Simulation summary

hydroxylated monoclinic ZrO₂(1̄11) surface (4.5 bridging OH/nm²), C atom (in C6H18N3Ti; bonded to 3 H and N; one of 6 alike) of the adsorbed product of the step O-H* + Ti(NMe2)4 → O-Ti(NMe2)3* + HNMe2, surface concentration Γ = 0.75 nm⁻²; r2SCAN ΔSCF on r2SCAN+rVV10 geometries (remark: its lab check passed, but had no case like this; the product may have lower forms); EB(C 1s) (adsorbate-free surface E_vac = 0, calibrated to one experimental line): 289.99 eV
α-cristobalite SiO2(101) with 4.9 single silanols per nm², C atom (in a molecule with no bond to the surface; bonded to 3 H and C; C-C 1.52 Å) of intact adsorbed Zr(NEtMe)4, coverage 0.61 per nm²; r2SCAN ΔSCF on r2SCAN+rVV10 geometries (remark: its lab check passed, but had no case like this; at best metastable, as a reacted form is lower); EB(C 1s) (adsorbate-free surface E_vac = 0, calibrated to one experimental line): 290.49 eV
amorphous HfO₂ with 6.7 F atoms/nm², C atom (bonded to 3 H and Al; C-Al 1.94 Å) of intact adsorbed AlMe3, surface concentration Γ = 0.84 nm⁻²; r2SCAN ΔSCF on r2SCAN+rVV10 geometries (remark: its lab check passed, but had no case like this; one small patch, and a learned potential made the glass; the surface is metastable, as it has a lower form); EB(C 1s) (adsorbate-free surface E_vac = 0, calibrated to one experimental line): 288.29 eV
β-Si3N4(0001) with 6.0 NH2 and 6.0 NH per nm², C atom (in a molecule with no bond to the surface; bonded to 3 H and C; one of 4 alike) of intact adsorbed Zr(NEtMe)4, coverage 0.67 per nm²; HSE06 ΔSCF on r2SCAN+rVV10 geometries (remark: its lab check passed, but had no case like this); EB(C 1s) (adsorbate-free surface E_vac = 0, calibrated to one experimental line): 289.30 eV
OH/H-terminated Si(100)-(2×1) (one of each per dimer, all OH on the same side of the dimer row), C atom (in a molecule with no bond to the surface; bonded to 2 H and 2 C; one of 4 alike) of intact adsorbed HexSH, surface concentration Γ = 0.85 nm⁻²; PBEsol ΔSCF on r2SCAN+rVV10 geometries (remark: its lab check passed, but had no case like this; the surface is metastable, as it has a lower form); EB(C 1s) (adsorbate-free surface E_vac = 0, calibrated to one experimental line): 289.20 eV
bare Ru(0001), C atom (bonded to O and Cr, and to 3 Ru of the surface; one of 3 alike) of intact adsorbed Cr(CO)6, coverage 0.99 per nm²; PBEsol ΔSCF on r2SCAN+rVV10 geometries (remark: its lab check passed, but had no case like this; at best metastable, as a reacted form is lower); C 1s BE (vs. EF, one-point calibration to experiment): 285.45 eV